harmonic transition-state theory on RPBE//rev-vdW-DF2 gives the dissociation of adsorbed Al(N(CH3)2)3Cl into adsorbed Al(N(CH3)2)2Cl and adsorbed N(CH3)2 on Al-terminated D0₂₃-ZrAl3(110) a log10 of the forward rate coefficient in s⁻¹ at 200 °C of 9.7, a log10 of the forward rate coefficient in s⁻¹ at 300 °C of 10.2, a log10 of the forward rate coefficient in s⁻¹ at 400 °C of 10.6 and a log10 of the reverse reaction rate per site in s⁻¹ at unit coverages and 300 °C of -3.1.

LDA on r2SCAN+rVV10 geometries predicts that a freestanding (100)-oriented ZrO2 thin film 6 cation layers thick, cut from the ferroelectric orthorhombic Pca2_1 phase (bulk P along [001], NH3 surface density of 1 per 26 Å² on each of the two faces) (remark: not checked against measurements; the bare film is only metastable) has an adsorption energy per NH3 relative to the bare film (negative if favorable) of -1.712 eV.

DFT-HSE06 predicts that a defect pair of a substitutional titanium impurity at the hafnium site and a substitutional magnesium impurity at the hafnium site in HfZrO4 (Pc, No. 7) (ordered alloy, lowest-energy configuration for each charge state) (remark: not checked against measurements) has a ΔEf (q = 0) at a hydrostatic volume change ΔV/V0 = -1.5% of -55 meV, a ΔEf (q = 0) at a hydrostatic volume change ΔV/V0 = +1.5% of 17 meV, a change in defect formation energy at -2% biaxial strain in the (001) plane for charge state 0 of -179 meV, a change in defect formation energy at +2% biaxial strain in the (001) plane for charge state 0 of -78 meV, a formation energy relative to the unstrained crystal at -1% strain under [100] uniaxial stress, defect charge 0 of -22 meV and a formation energy relative to the unstrained crystal at +1% strain under [100] uniaxial stress, defect charge 0 of -7 meV.

harmonic transition-state theory on RPBE//rev-vdW-DF2 predicts that the splitting of surface-bound SiCl3I into surface-bound SiCl2I and one chlorine adatom on the nickel/silicon-terminated (010) face of NiSi (b the shortest axis, c the longest) (remark: only an estimate, as no saddle converged) has a log10 of the reverse reaction rate per site in s⁻¹ at unit coverages and 300 °C of 0.9 and a base-10 logarithm of the reactive sticking coefficient at 300 °C of -9.7.